First-principles data

Task: estimate the r²SCAN result for a neutral Ga vacancy (next to 2 Ni) in CaNiGa4 [Pmma] (24-atom cell).
Answer: electronic density of states near the Fermi level (within about 0.4 eV) 0.263 states/eV per atom

Q: What does HSE06 give for a Cd-for-Ag substitution (Cd_{Ag}) in SnAg₃ [Pm3̄m] (1 out of 24)?
A: The electronic density of states near the Fermi level (within about 0.4 eV) is 0.263 states/eV per atom.

Q: What does HISS give for CrTaHfN₃ [C2/m]?
A: The electronic density of states near the Fermi level (within about 0.4 eV) is 0.188 states/eV per atom, the degree of spin polarisation around EF is 18.56 % and the maximum site-projected spin moment is 3.229 μ_B.

Q: What does r²SCAN give for La2Ag2SiSn [P3m1]?
A: The electronic density of states near the Fermi level (within about 0.4 eV) is 0.241 states/eV per atom.

Q: What does MS-B86bl give for BaIn6Ga2 [P4/mmm] (remark: doubtful)?
A: The electronic density of states near the Fermi level (within about 0.4 eV) is 0.453 states/eV per atom.

Q: What does HSE06 give for Ti5IrGa2 [I4/mmm]?
A: The electronic density of states near the Fermi level (within about 0.4 eV) is 0.512 states/eV per atom.

Q: What does r²SCAN give for neutral P on the Au site (P_{Au}) in Zn₂Au₂Ba₃P₄ [P3̄m1] (33-atom supercell)?
A: The electronic density of states near the Fermi level (within about 0.4 eV) is 0.164 states/eV per atom.

Q: What does GGA-PBEsol give for a Ca-for-Mg substitution (Ca_{Mg}) in In₅NiMg [P4/mmm] (1 out of 4)?
A: The electronic density of states near the Fermi level (within about 0.4 eV) is 0.433 states/eV per atom.

Q: What does OFR2 give for ZnRhIrSi [F4̄3m]?
A: The electronic density of states near the Fermi level (within about 0.4 eV) is 0.462 states/eV per atom.

Task: estimate the OFR2 result for a neutral In vacancy in In2BiTe [R-3m] (28-atom cell) (remark: doubtful).
Answer: electronic density of states near the Fermi level (within about 0.4 eV) 0.487 states/eV per atom

Q: What does HSE06 give for a S-for-Te substitution (S_{Te}) (site 1 of 2) in mitrofanovite Pt₃Te₄ (1 out of 16)?
A: The electronic density of states near the Fermi level (within about 0.4 eV) is 0.272 states/eV per atom.

Q: What does r2SCAN+D3(BJ) give for TaMo3S7Te [P3m1]?
A: The electronic density of states near the Fermi level (within about 0.4 eV) is 0.214 states/eV per atom.

Task: estimate the HSE06 result for a Si-for-Ga substitution (Si_{Ga}) in Ga₂Pt₉Nb [P4/mmm] (1 out of 4).
Answer: electronic density of states near the Fermi level (within about 0.4 eV) 0.265 states/eV per atom

Q: What does rev-vdW-DF2 give for Hf substituting for Zr (site 2 of 3) in Zr3S2Te4 [P3m1] (1 in 12) (remark: doubtful)?
A: The electronic density of states near the Fermi level (within about 0.4 eV) is 0.294 states/eV per atom.

Task: estimate the r²SCAN result for Mg substituting for Fe in D019 Fe3Sn [P63/mmc] (1 in 18).
Answer: electronic density of states near the Fermi level (within about 0.4 eV) 0.533 states/eV per atom, degree of spin polarisation around EF -39.02 %, net spin magnetic moment per cell 45.19 μ_B and maximum site-projected spin moment 2.782 μ_B

Task: estimate the r2SCAN+SOC result for Ti₅Se₄ [I4/m].
Answer: electronic density of states near the Fermi level (within about 0.4 eV) 0.744 states/eV per atom

Q: What does HSE06 give for IrAl₇Pd₈ [P1] (far configuration)?
A: The electronic density of states near the Fermi level (within about 0.4 eV) is 0.308 states/eV per atom.

Q: What does GGA-PBEsol give for VTaB₃ [Cmcm]?
A: The electronic density of states near the Fermi level (within about 0.4 eV) is 0.322 states/eV per atom.

Q: What does r²SCAN give for Te substituting for Sb in GaAlSb2 [C222] (10% Te)?
A: The electronic density of states near the Fermi level (within about 0.4 eV) is 0.367 states/eV per atom.

Q: What does mBEEF give for a sheet of Ta6Mo6S11NSe12?
A: The electronic density of states near the Fermi level (within about 0.4 eV) is 0.435 states/eV per atom.

Task: estimate the r²SCAN result for Hf substituting for Nb in NbCu2 [P6/mmm] (1 in 12) (remark: doubtful).
Answer: electronic density of states near the Fermi level (within about 0.4 eV) 0.292 states/eV per atom

Task: estimate the HSE06 result for neutral Cu on the Ni site (Cu_{Ni}) in Al₄CuNiCo₂ [Amm2] (32-atom supercell).
Answer: electronic density of states near the Fermi level (within about 0.4 eV) 0.292 states/eV per atom

Q: What does r²SCAN give for Ag₃Pd₄ [C2/m]?
A: The electronic density of states near the Fermi level (within about 0.4 eV) is 0.790 states/eV per atom.

Q: What does HSE12 give for TaV2C2 [R-3m]?
A: The electronic density of states near the Fermi level (within about 0.4 eV) is 0.346 states/eV per atom.